Computed values

## La₂IrZnIn in P2₁/m, no. 11
r²SCAN results
colour CIELAB (L*): 78
colour CIELAB (a*): 1
colour CIELAB (b*): 3
colour CIELAB (C*): 3

## C₃₁H₃₄Co₃O₆P₃ in P1, no. 1
r2SCAN+rVV10 results
mean Bader charge (Co): 0.50 e
mean Bader charge (H): 0.06 e
mean Bader charge (C): -0.06 e
mean Bader charge (P): 1.92 e
mean Bader charge (O): -1.22 e

## CuFeAlO4 in P4122
r2SCAN+U results
volume: 10 Å³ per atom

## Mg₂Pd₃Ga₂ in C2/m, no. 12
r²SCAN results
elastic constant (C44): 6.4 GPa
elastic constant (C55): 9.3 GPa
elastic constant (C66): 48.1 GPa
elastic constant (C15): -4.4 GPa
elastic constant (C25): 3.2 GPa
elastic constant (C35): 1.1 GPa

## SrScHfPt₂ in I4̄m2, no. 119
r²SCAN results
states at Fermi level with spin-orbit coupling: 0.91 per eV per atom

## Rb₃TaH₈ in C2/c, no. 15
r²SCAN results
nearest neighbours (Ta–H): 1.83 Å
nearest neighbours (Rb–H): 2.77 Å

## Ba₂LaInSe₄ in P2/m, no. 10
r2SCAN+rVV10 results
quadrupole coupling size (In): 15.1 MHz
highest NQR line (In): 2.41 MHz

## Pd₂Au₃Al₂ in C2/m, no. 12
r²SCAN results
elastic constant (C11): 185 GPa
elastic constant (C12): 148 GPa
elastic constant (C13): 123 GPa
elastic constant (C22): 190 GPa
elastic constant (C23): 128 GPa
elastic constant (C33): 203 GPa

## Zr3Co6Si2 in Im-3m
r²SCAN results
site moments (Zr): -0.17 μB
site moments (Co): 1.02 μB

## elemental tin (Sn) in P6/mmm, no. 191
r²SCAN results
states at Fermi level with spin-orbit coupling: 0.47 per eV per atom

## CaAgAu₃ in Cmcm, no. 63
r²SCAN results
mean Bader basin volume (Ca): 14.2 Å³
mean Bader basin volume (Ag): 18.6 Å³
mean Bader basin volume (Au): 24.0 Å³

## CrAuAl₂ in P4/mmm, no. 123
r²SCAN results
states at the Fermi level: 0.33 per eV per atom

## Ni4Ge3Te in Pmm2
r²SCAN results
states at the Fermi level per eV per atom of its element (Ni 3d): 0.72
states at the Fermi level per eV per atom of its element (Ge 4s): 0.075
states at the Fermi level per eV per atom of its element (Ge 4p): 0.40
states at the Fermi level per eV per atom of its element (Te 5s): 0.055
states at the Fermi level per eV per atom of its element (Te 5p): 0.42

## Rb3Y3PaSe8 in R-3m
r2SCAN+rVV10 results
gap slope with pressure: -66.5 meV/GPa
computed gap slope with log volume: 2.26 eV
computed least direct gap slope with log volume: 2.24 eV
log moment slope with log volume: 0.09
hydrostatic bulk modulus: 34.1 GPa

## rhombohedral La₂Co₇
r²SCAN results
magnetisation: 0.81 T
spin polarisation at Fermi level: -69 %
observed: La2Co7 (P63/mmc): saturation moment per atom = 0.733 μB

## Ba₄Y₂Fe₂O₁₁ in Pmc2₁, no. 26
r2SCAN+U results
Curie Weiss temperature: 13 K